DFT results

When orthorhombic NiPdGe in Pnma is calculated with r²SCAN, the ΔE_f is -0.41 eV atom⁻¹. When cubic MnSc2O4 in Fd-3m is calculated with r²SCAN+U, the bulk modulus B_0 is 157 GPa. We ran r²SCAN+rVV10 on Li2CdSiSe4 in I-42m and found that its ΔE_f is -0.95 eV atom⁻¹. When the (210) facet of cubic V2CrRe in Fm-3m is calculated with r²SCAN, the surface energy per unit area is 3.30 J m-2. We ran r²SCAN on a neutral In vacancy in orthorhombic Sc2InN in Cmcm and found that its total magnetic moment change ΔM upon vacancy formation is -0.33 μB. We ran r²SCANh on Sc16W15N48Te in R3 and found that its calculated VBM–CBM gap is 2.40 eV. We ran BEEF-vdW against the same mixture relaxed again on orthorhombic Zr4BN in Imma (compare: mixture) and found that its BEEF-vdW decomposition energy ΔE_d (compound minus competing-phase mixture) is 61 meV per atom. When tetragonal Hf5MnSb2 in I4/mcm is calculated with r²SCAN (remark: the magnetic order is undecided), the net spin moment is 0.23 Bohr magnetons per atom. When orthorhombic Sr3Cu4Ge4 in Immm is calculated with r²SCAN+rVV10, the net spin moment is 0.00 Bohr magnetons per atom. When a neutral O vacancy in monoclinic ErIrO4 in P21/c (at the O-rich extreme) is calculated with r²SCAN, the defect formation enthalpy ΔH_f is 2.81 eV. We ran r²SCAN+rVV10 on the (110) facet of tetragonal Ga4SnAs2S in I-42m and found that its surface energy per unit area is 0.74 J m-2. We ran r²SCAN on orthorhombic RuAl6 in Cmcm and found that its mean atomic volume is 15.5 Å3/atom.